| Formula | Symmetry | Case | Theory | Result |
|---|---|---|---|---|
| AgO4I | I-42m | - | HSE | calculated minimum direct band gap 2.330 eV |
| spinel Y2CdS4 | - | +1% biaxial strain in the (001) plane, other dimensions held | r²SCAN | calculated energy gap 1.6 eV |
| TaMoS4 | - | nanosheet | rev-vdW-DF2 | density of states within about 0.2 eV of the Fermi energy 0.449 states/eV per atom |
| La2Rh3Ni2C4 | Fmmm | - | GGA-PBE | largest single-site spin moment (m_max) 0.000 μB |